Compound & System & Theory & Remark & +1/-1 trap level above the Si0.75Ge0.25 valence band edge [eV] \\
\hline
Si dangling bond (backed by two O and one Si) with added S near the interface of SiO2 on Si0.75Ge0.25(110) strained to Si & a-SiO2 side of interface 1, d = 1.4 Å & HISS & one site in one model; a lower structure may be missing; the passivant also bonds to other atoms; the same calculation in HSE06 missed its lab check & 0.05 \\